DFT results

Formula & Symmetry & Case & Method & Remark & Result \\
\hline
AgAlPbO₄ & I-4 & - & r2SCAN & - & theoretical band gap 0.0 eV \\
IrPdSi₂ & Pmc2₁ & - & r2SCAN & - & volume 15 Å³ per atom \\
HoY₂O₄I & P4/mmm & fixed HoBi₂O₄I cell & mBEEF & - & net moment 0.5 μB per atom \\
MoRh & Pmma & - & r²SCAN+SOC & doubtful: it includes the strain energy of another functional's geometry & energy of formation -0.2 eV per atom \\
CdCN₂ & R-3m & under biaxial strain of -2.4% in the (0001) plane, other dimensions fixed & LDA & - & theoretical smallest direct gap 2.398 eV \\
RbKZnTe & F-43m & - & SevenNet-0 (machine-learned potential) & - & energy of formation -0.5 eV per atom \\
MnCo₃Pt₂Ni₂ & P-4m2 & at a pressure of 4 GPa & HSE06 & - & density of states within about 0.2 eV of the Fermi level 0.346 states/eV per atom; spin polarisation near the Fermi level -35.29 %; largest spin moment on one atom 3.945 μB \\
Mg2Hg3S5 & I-4m2 & - & PBEsol & - & mean electron mass 0.11 electron masses \\
ordered InSb₀.₆As₀.₄ & C2 & - & PBEsol & - & elastic Debye temperature 208.4 K \\
C₂I₄O₂Pt₂ & C2/c & +0.8% (010) biaxial strain & rev-vdW-DF2 & - & theoretical band gap 1.5 eV \\
YFeCd₅ & P4/mmm & +0.8% (110) biaxial strain & HSE06 & not the ground state & theoretical band gap 0.0 eV \\
VPdS₂ & P-6m2 & - & PBEsol & - & elastic Debye temperature 425.8 K \\
Zr₃HfCN₃ & P4/mmm & - & v2-sregTM & - & density of states within about 0.2 eV of the Fermi level 0.297 states/eV per atom \\
PbH₃Br & Cmc2₁ & at a pressure of 5 GPa & r²SCAN+D3(BJ) & - & mean electron mass 0.28 electron masses \\
AuAg₂Sn₄ & C2/m & -3% (001) biaxial strain & HSE12s & - & density of states within about 0.2 eV of the Fermi level 0.328 states/eV per atom \\
Cr₂CdC & Cm & ↑↑ spin arrangement & PBEsol & - & density of states within about 0.4 eV of the Fermi level 0.883 states/eV per atom; spin polarisation near the Fermi level 1.58 % \\
Ti₃PtS₈ & R-3m & - & r²SCAN+D3(BJ) & - & theoretical smallest direct gap 0.317 eV \\
In₄Al₂PAs₅ & P3m1 & - & GAM & - & energy of formation 0.0 eV per atom \\
Pt₅S₅O₃ & Cm & - & r2SCAN & - & energy of formation -0.3 eV per atom \\
Ti4Pd3Pt & Fmm2 & - & MACE-MPA-0 (machine-learned potential) & - & energy of formation -0.7 eV per atom \\
LiVPtCd & F-43m & - & HSE06 & - & volume 15 Å³ per atom \\
LaRuSi2 & Cmcm & - & PET-OMat-S (machine-learned potential) & - & volume 20 Å³ per atom \\
MgPdAu₆ & I4/mmm & -1.6% (001) biaxial strain & r2SCAN & - & lattice constant a 3.978 Å; lattice constant c 17.14 Å; density 16.07 g/cm³; mean distance to the nearest neighbour 2.814 Å; shortest distance from Pd to its first shell of neighbours 2.813 Å; longest distance from Pd to its first shell of neighbours 2.854 Å \\
MnCd₂ & P4/mmm & - & PBEsol & not the ground state & volume 21 Å³ per atom \\